Computed values

- bare cubic TaN(100), distorted versus amorphous SiO2 with 4.1 OH per nm², initial uptake of (2,4-dimethylpentadienyl)(ethylcyclopentadienyl)ruthenium with no inhibitor, precursor at 10 Pa: transition-state theory on optB88-vdW//r2SCAN+rVV10 (no better than guessing on published processes) (remark: r2SCAN+rVV10 missed its lab check on sticking probabilities; first steps on ideal surfaces, not a film's selectivity; one patch of a glass that a learned potential made; the limits are for a further step that takes 1 s or no time; the slab has a lower form; this approach missed its lab check on selectivity; uptake on SiO2 is rough; uptake on TaN(100) may be too high) lower-bound estimate of the decadic logarithm of the uptake-rate ratio of TaN(100) to SiO$_2$ at 150 °C 0.0, log10(r_TaN(100)/r_SiO$_2$) upper bound (150 °C) 4.3